DFT results

cubic Ca$_6$HfO$_8$ (Fm$\bar{3}$m) by the study of doping limits (r²SCAN, against HSE06's band edges) => n-type doping limit below the CBM 0.26 eV, p-type pinning energy relative to the VBM 1.94 eV, minimum of the electron and hole doping limits 0.26 eV
ZnIn2GeN4 (I-42m) by the study of doping limits (r²SCAN+rVV10, against HSE06's band edges) => n-type doping limit below the CBM -1.301 eV, p-type pinning energy relative to the VBM 1.37 eV